clean NiO(100) surface, reaction Ni* + HCOOH(g) → Ni(HCOO)* + H* (on O) at a top Ni atom (originally bonded to 5 O), 1.38 nm² surface cell / ωB97M-V//r²SCAN+rVV10 (remark: not checked against measurements) / energy of reaction for ligand uptake: -1.40 eV
(10-14)-oriented MnCl2 surface, reaction Mn(acac)* + Cl* + Hacac(g) → Mn(acac)2* + HCl(g) at a top Mn atom (originally bonded to 5 Cl), 1.58 nm² surface cell / rev-vdW-DF2//r²SCAN+rVV10 (remark: not checked against measurements) / energy of reaction for ligand uptake: 0.15 eV